According to r2SCAN meta-GGA, NaPtPb in Pnma has a D_calc of 10.22 g/cc, a cohesive energy E_c of 3.54 eV per atom and a density of states at the Fermi energy of 0.441 per eV per atom.
At the r2SCAN+U level, CsCrF3 in P4/mmm shows a D_calc of 4.98 g/cc and an energy above the convex hull of competing phases of 99 meV/atom.